{"compound": "pristine RuAl(110)", "system": "Br atom (bonded to 2 Ru of the surface) of reacted SiBr4 (split into BrSi (on Ru), 2 × Br (on Al and Ru) and Br (on Ru)), areal coverage of 1.00 per square nanometer", "method": "PBEsol ΔSCF on r2SCAN+rVV10 geometries", "remark": "not checked against measurements; other products may be lower", "Br 3d5/2 XPS chemical shift referenced to Br bonded to Si in the free SiBr4 molecule after addition of the adsorbate-free surface's work function [eV]": -2.69}
{"compound": "bare Ru(0001) slab", "system": "Br atom (bonded to Ti, and to 3 Ru of the surface; one of 2 alike) of intact adsorbed TiBr4, areal coverage of 0.99 per square nanometer", "method": "r2SCAN ΔSCF on r2SCAN+rVV10 geometries", "remark": "not checked against measurements; partly dissociated, with a bond stretched by over 18%", "Br 3d5/2 XPS chemical shift referenced to Br bonded to Ti in the free TiBr4 molecule after addition of the adsorbate-free surface's work function [eV]": -1.38, "Br 3d5/2 binding-energy shift excluding final-state relaxation, relative to Br bound to Ti in gaseous TiBr4 and aligned to the vacuum level by adding the adsorbate-free work function [eV]": 1.20, "final-state relaxation contribution to the Br 3d5/2 chemical shift from bromine bonded to titanium in the free TiBr4 molecule, vacuum-referenced by adding the adsorbate-free surface's work function [eV]": -2.58}
{"compound": "hydroxylated (-111) surface of monoclinic HfO2 with 2.3 terminal and 2.3 bridging OH groups per nm²", "system": "Br atom (in Br3Hf; bonded to Hf, and to Hf of the surface; one of 2 alike) of reacted HfBr4 (split into Br3Hf (on Hf and O) and Br (on Hf)), areal coverage of 0.76 per square nanometer", "method": "r2SCAN ΔSCF on r2SCAN+rVV10 geometries", "remark": "not checked against measurements; other products may be lower", "Br 3d5/2 XPS chemical shift referenced to the Br atom bonded to Hf in the free HfBr4 molecule [eV]": -1.99, "Br 3d5/2 CLS in the initial-state approximation, relative to Br bonded to Hf in isolated HfBr4 molecules [eV]": -0.83, "screening contribution to the Br 3d5/2 binding energy shift with respect to Br bound to Hf in gaseous HfBr4 [eV]": -1.16}
{"compound": "α-cristobalite SiO2(101) surface with 2.4 OSi(CH3)3 and 2.4 OH groups per nm²", "system": "Br atom (bonded to Hf; accepting an H bond from O; one of 4 alike) of intact adsorbed HfBr4, areal coverage of 0.61 per square nanometer", "method": "HSE06 ΔSCF on r2SCAN+rVV10 geometries", "remark": "not checked against measurements; one of several forms of this termination", "Br 3d5/2 XPS chemical shift referenced to the Br atom bonded to Hf in the free HfBr4 molecule [eV]": -1.88}
{"compound": "Mo(110) slab with a p(2×1) array of O adatoms in threefold-coordinated hollows (½ monolayer)", "system": "Br atom (bonded to Hf, and to Mo of the surface) of intact adsorbed HfBr4, areal coverage of 0.89 per square nanometer", "method": "r2SCAN ΔSCF on r2SCAN+rVV10 geometries", "remark": "not checked against measurements; partly dissociated, with a bond stretched by over 18%", "Br 3d5/2 XPS chemical shift referenced to Br bonded to Hf in the free HfBr4 molecule after addition of the adsorbate-free surface's work function [eV]": -1.93, "Br 3d5/2 binding-energy shift excluding final-state relaxation, relative to Br bound to Hf in gaseous HfBr4 and aligned to the vacuum level by adding the adsorbate-free work function [eV]": 0.46, "final-state relaxation contribution to the Br 3d5/2 chemical shift from bromine bonded to hafnium in the free HfBr4 molecule, vacuum-referenced by adding the adsorbate-free surface's work function [eV]": -2.39}
{"compound": "hydroxylated α-Al2O3(0001) slab carrying 15.3 bridging OH groups per square nanometer of surface", "system": "Br atom (bonded to B; accepting 2 H bonds from O; one of 3 alike) of intact adsorbed BBr3, areal coverage of 0.73 per square nanometer", "method": "HSE06 ΔSCF on r2SCAN+rVV10 geometries", "remark": "not checked against measurements; a bond of the surface opens", "Br 3d5/2 XPS chemical shift referenced to the Br atom bonded to B in the free BBr3 molecule [eV]": -3.21}
{"compound": "(111) surface of iridium with 25% of its fcc hollows occupied by oxygen in a 2×2 superstructure", "system": "Br atom (bonded to Br) of intact adsorbed Br2, areal coverage of 0.98 per square nanometer", "method": "r2SCAN ΔSCF on r2SCAN+rVV10 geometries", "remark": "not checked against measurements; at best metastable, as a reacted form is lower", "Br 3d5/2 binding energy shift relative to Br bonded to Br in gas-phase Br2, after adding the work function of the adsorbate-free surface [eV]": -5.03, "initial-state contribution to the Br 3d5/2 core-level shift relative to Br bonded to Br in gas-phase Br2 (work function of the adsorbate-free surface added) [eV]": -1.05, "final-state effect on the bromine 3d5/2 core-level shift from bromine bonded to another Br atom in an isolated Br2 molecule after vacuum-level alignment with the adsorbate-free surface's work function [eV]": -3.98}
{"compound": "bare (0001) face of beta-Si3N4", "system": "Br atom (bonded to H, and to Si of the surface) of intact adsorbed HBr, areal coverage of 0.67 per square nanometer", "method": "r2SCAN ΔSCF on r2SCAN+rVV10 geometries", "remark": "not checked against measurements; the surface is metastable, as it has a lower form; at best metastable, as a reacted form is lower", "Br 3d5/2 XPS chemical shift referenced to the Br atom bonded to H in the free HBr molecule [eV]": 0.11, "Br 3d5/2 CLS in the initial-state approximation, relative to Br bonded to H in isolated HBr molecules [eV]": 2.21, "screening contribution to the Br 3d5/2 binding energy shift with respect to Br bound to H in gaseous HBr [eV]": -2.10}
{"compound": "bare Cu(111)", "system": "Br atom (bonded to Al, and to 3 Cu of the surface) of intact adsorbed AlBr3, coverage 1.14 per nm²", "method": "RPBE ΔSCF on r2SCAN+rVV10 geometries", "remark": "not checked against measurements", "Br 3d5/2 XPS chemical shift referenced to Br bonded to Al in the free AlBr3 molecule after addition of the adsorbate-free surface's work function [eV]": -2.67}
{"compound": "bare Si(100), with buckled dimers (p(2×2))", "system": "Br atom (in Br3Ti; bonded to Ti) of reacted TiBr4 (split into Br3Ti (on Si) and Br (on Si)), coverage 0.85 per nm²", "method": "HSE06 ΔSCF on r2SCAN+rVV10 geometries", "remark": "not checked against measurements; other products may be lower; less sure, as electrons probably drifted into a level that the hole pulls down", "Br 3d5/2 XPS chemical shift referenced to the Br atom bonded to Ti in the free TiBr4 molecule [eV]": -2.04}
{"compound": "bare W(110) slab", "system": "Br atom (bonded to 3 W of the surface) of reacted HBr (split into Br (on W) and H (on W)), areal coverage of 0.88 per square nanometer", "method": "RPBE ΔSCF on r2SCAN+rVV10 geometries", "remark": "not checked against measurements; other products may be lower", "Br 3d5/2 XPS chemical shift referenced to Br bonded to H in the free HBr molecule after addition of the adsorbate-free surface's work function [eV]": -2.74}
{"compound": "pristine NiAl(110)", "system": "Br atom (in Br3Si; bonded to Si, and to Al of the surface) of reacted SiBr4 (split into Br3Si (on Al and Ni) and Br (on Al and Ni)), areal coverage of 1.08 per square nanometer", "method": "RPBE ΔSCF on r2SCAN+rVV10 geometries", "remark": "not checked against measurements; other products may be lower", "Br 3d5/2 XPS chemical shift referenced to Br bonded to Si in the free SiBr4 molecule after addition of the adsorbate-free surface's work function [eV]": -2.48}